compound, space group, theory, remark, result
barium strontium silver selenide BaSr3Ag4Se6, "Cm, no. 8", r2SCAN, -, hole mass (harmonic mean over directions) 0.450 m_e; energy of mixing from Ba2Ag2Se3 and Sr2Ag2Se3 in the C2/m structure -6.989 meV/atom
Cd6S5Te, "P3m1, no. 156", EV93, -, hole mass (harmonic mean over directions) 0.379 m_e
Al3Ga5Sb4As4, "Amm2, no. 38", TM, -, hole mass (harmonic mean over directions) 0.115 m_e
Sr2SbCl, "R-3m, no. 166", PBEsol, -, hole mass (harmonic mean over directions) 0.430 m_e; shear modulus (Hill average) 13.55 GPa; Young's modulus (Hill average) 34.41 GPa; elastic constant C11 49.99 GPa; elastic constant C12 20.97 GPa
Hg2Mg4Se4TeS, "Cm, no. 8", HSE12, doubtful, hole mass (harmonic mean over directions) 0.382 m_e
cesium thallium fluoride Cs4TlF5, "I4, no. 79", LMBJ, doubtful, hole mass (harmonic mean over directions) 2.977 m_e
NaHg2AlS4, I-42m, PBEsol, -, hole mass (harmonic mean over directions) 0.617 m_e; shear modulus (Hill average) 14.66 GPa; Young's modulus (Hill average) 40.04 GPa; elastic constant C11 72.73 GPa; elastic constant C12 47.32 GPa
AlSrSiP3, "P21, no. 4", vdW-DF2, doubtful, hole mass (harmonic mean over directions) 0.706 m_e
Ag2InAlTe2Se2, P1, PBEsol, -, hole mass (harmonic mean over directions) 0.162 m_e
MnSrCs2I2Br4, "I4/mmm, no. 139", PBEsol, -, hole mass (harmonic mean over directions) 0.913 m_e; highest zone-centre vibration of the computed cell 166.1 cm⁻¹; largest spin moment on one atom 4.438 μB
copper silver mercury iodide CuAgHgI4, "I-4, no. 82", r2SCAN, -, hole mass (harmonic mean over directions) 0.600 m_e; highest zone-centre vibration of the computed cell 139.2 cm⁻¹; energy of mixing from Ag2HgI4 and Cu2HgI4 in the I-42m structure -1.659 meV/atom
Cu2ScGdO2Te2, "P4mm, no. 99", r2SCAN, doubtful, hole mass (harmonic mean over directions) 0.485 m_e